When Co3BeSi4 (space group R-3m) is calculated with DFT-r2SCAN, the crystallographic density Dx is 5.38 g/cc, the signed distance to the hull of all other phases (positive above) is 26 meV/atom, the energy of cohesion is 4.97 eV/atom and the DOS at EF is 0.43 per eV per atom.